Task: estimate the LDA result for monoclinic Ba3Pt3AlZn2In3 [Cm].
Answer: density of electronic states g(E) within roughly 0.4 eV on either side of the Fermi level 0.585 states/eV per atom

Q: What does r²SCAN give for Zr2PSe2 [C2/m]?
A: The density of electronic states g(E) within roughly 0.4 eV on either side of the Fermi level is 0.305 states/eV per atom.

Task: estimate the WC result for monoclinic Sn3Pb3Si4Ge2 [Cm].
Answer: density of electronic states g(E) within roughly 0.4 eV on either side of the Fermi level 0.091 states/eV per atom

Task: estimate the PBEsol result for orthorhombic CaNbO3 [Imma].
Answer: density of electronic states g(E) within roughly 0.4 eV on either side of the Fermi level 0.333 states/eV per atom, G_H 74.25 GPa, Young's modulus E in the Hill approximation 196.0 GPa, maximum phonon frequency at Γ (simulation cell) 715.5 cm-1, Hill-averaged Poisson ratio 0.320 and longitudinal sound velocity v_l (polycrystalline) 7.536 km s⁻¹